{"compound": "LaRh₃B₂(101̄1) slab", "space_group": "No. 191", "method": "r2SCAN meta-GGA", "specific surface energy [J/m²]": 1.48}
{"compound": "Cu3Au-type Nb₃Si(111) slab", "method": "r2SCAN meta-GGA", "specific surface energy [J/m²]": 1.80}
{"compound": "Ba₂PdAu(101) slab", "space_group": "No. 11", "method": "r2SCAN meta-GGA", "specific surface energy [J/m²]": 0.47}
{"compound": "Y2BiO2", "space_group": "I4/mmm", "system": "(001) surface", "method": "r2SCAN meta-GGA", "specific surface energy [J/m²]": 1.00}
{"compound": "Hf₂VIr₃(101̄1) slab", "space_group": "No. 166", "method": "r2SCAN meta-GGA", "specific surface energy [J/m²]": 2.62}
{"compound": "AlSbO₄(100) slab", "space_group": "No. 65", "method": "r2SCAN+rVV10", "specific surface energy [J/m²]": 1.04}
{"compound": "HfNb7B8S8", "space_group": "P3m1", "system": "(0001) surface", "method": "r2SCAN meta-GGA", "specific surface energy [J/m²]": 0.04}
{"compound": "ScGe(010) slab", "space_group": "No. 63", "method": "r2SCAN meta-GGA", "specific surface energy [J/m²]": 1.08}
{"compound": "LiZrGa2", "space_group": "P4/mmm", "system": "(111) surface", "method": "r2SCAN+rVV10", "specific surface energy [J/m²]": 1.70}
{"compound": "WB₂P₄(0001) slab", "space_group": "No. 186", "system": "another cut", "method": "r2SCAN meta-GGA", "remark": "may be polar", "specific surface energy [J/m²]": 1.73}
{"compound": "fluorite-type CuAl₂(110) slab", "space_group": "No. 225", "method": "r2SCAN meta-GGA", "specific surface energy [J/m²]": 1.45}
{"compound": "CaAg", "space_group": "Cmcm", "system": "(010) surface", "method": "r2SCAN meta-GGA", "specific surface energy [J/m²]": 0.55}